First-principles data

Calculations on In-substituted wurtzite AlN (8.33% cation-site substitution) ((0001) film, +3% biaxial strain, one Al44In4N48 SQS, single-domain) with r2SCAN+rVV10 yield a clamped-ion piezoelectric constant e33 of -0.32 C/m², an internal-strain part of the piezoelectric constant e33 of 2.36 C/m² and a clamped-ion elastic constant C33 of 406 GPa.